r2SCAN+rVV10 run on pristine Ir(111), surface Ir atom (bonded to H and 9 Ir; level with the adsorbate-free surface's top heavy atom) beside intact adsorbed SiH2(NEt2)2, coverage = 0.63/nm2 (remark: at best metastable, as a reacted form is lower) finished: bond length Ir-H = 1.89 Å, shortest bond length Ir-Ir = 2.69 Å, longest bond length Ir-Ir = 2.73 Å